DFT results

Crystal & Space group & Case & Method & Remark & Total magnetization of the cell [Bohr magnetons] & Maximum local spin moment [Bohr magnetons] \\
\hline
LiNaSeO4 & I-4, no. 82 & N substituting for O (NO), 6.25% N substitution & r2SCAN & - & 1 & 0.586 \\
TiSe2O6 & R3, no. 146 & Bi substituting for Ti (BiTi), 1 out of 4 & LDA & doubtful & 0.410 & 0.050 \\